Computed values

[ωB97X-D3(BJ)] gas-phase formation of Hf(C₂H₅)I₃ and Al(C₂H₅)₂I from HfI₄ and Al(C₂H₅)₃ via ligand exchange: reaction entropy at 298 K and 1 bar = 23.5 J/(mol K), zero-point contribution to the reaction enthalpy = -0.3 kJ/mol